First-principles data

With HSE06-D3(BJ)//r2SCAN+rVV10, we obtain for the reaction [C2H3O2]* + Ru(C6H6)(chd) → [C2H3O2]Ru(C6H6)* + chd (Ru(C6H6)(chd) = (benzene)(1,3-cyclohexadiene)ruthenium) at a full inhibitor layer of acetic acid (bound by AcOH + OH* → C2H3O2* + H2O; 0.7 per nm²) on methylated amorphous SiO2 with 2.8 Si-CH3/nm² and 1.4 OH/nm² (model of SiOCH) (1.45 nm² cell) (remark: not checked against measurements; one patch of a glass that a learned potential made; the separated products may be too high; the slab may have a lower form) an overall reaction energy, separated reactants to separated products of 3.13 eV. Calculations on the reaction Ge-S + HF → Ge-F + H-S of one molecule with one Ge-S bond in amorphous GeS2 (at one 2.26 Å bond picked as typical, with the attacked Ge bonded to 4 S, and the leaving S to 2 Ge at an angle of 82° to the bond) with PBE0-D3(BJ) on r2SCAN+rVV10 geometries (remark: the same calculation in r2SCAN+rVV10 missed its lab check on reaction energies; a learned potential made the glass) yield a reaction energy relative to the gas-phase molecule and the pristine glass (negative = exothermic) of 0.00 eV.